* Ru(0001) surface with a 1/4 ML p(2×2) oxygen adlayer in hcp hollow sites, surface Ru atom (bonded to 9 Ru, and to O of the adsorbate; 1.2 Å below the adsorbate-free surface's top heavy atom) beside the adsorbed product of the step MeOH → OMe* + H* (MeOH dissociates at a bond to H), θ = 0.99 nm⁻²: r2SCAN ΔSCF on r2SCAN+rVV10 geometries (remark: the product may have lower forms) Ru 3d5/2 binding energy (referenced to the Fermi level, calibrated to one measured line) 279.69 eV, ruthenium 3d5/2 core-electron binding energy shift (ΔCEBE) from the same level in the substrate -0.31 eV, Ru 3d5/2 CLS in the initial-state approximation, relative to the substrate peak -0.23 eV, final-state contribution to the Ru 3d5/2 core-level shift relative to the substrate peak -0.08 eV
* the aqueous cleavage of the Ge-Ge bond of Ge(GeH3)2(OH)-GeH3 (a cluster model of germanium) by HF with H3O⁺, 3 further explicit waters, etchant at 1 mol/L, its parts already together, associative path: r2SCAN-D4/SMD//B3LYP-D4 (remark: this method missed its lab check; the change with temperature is unreliable; ωB97M-V's barriers for Ge and SiGe are far above those from measured etch rates) log10 of the reaction rate per bond in 1/s from the Eyring equation at 80 °C with the preassociated etchant complex at 1 M -10.9
* RhF6* dissociation to RhF5* + F* on Al/Rh(111) with 11.9 Al atoms/nm², in-plane cell area 1.01 nm²: rev-vdW-DF2 (remark: this method missed its lab check on clean surfaces' barriers; the search may have missed a lower arrangement of the layer; further bonds break past the saddle) E_a,app (from the gas-phase reactant) -8.60 eV, ΔΔE_TS (covered − clean, each vs. gas phase) -4.83 eV
* a shorted capacitor of polar (Pca21) Hf0.5Zr0.5O2 (001) between Ti-ended TiN(111) electrodes, 8 cation planes thick, ordered alloy, rock-salt TiN strained to fit the film, abrupt single-domain model, polarization counted from cubic fluorite, with Ta in place of the metal of the electrode's first plane at its top interface, polarized away from the top interface: PBEsol on r2SCAN+rVV10 geometries (remark: not checked against measurements; the film became distorted at an interface) out-of-plane electric field in the film (negative when opposite to the polarization) -2.9 MV/cm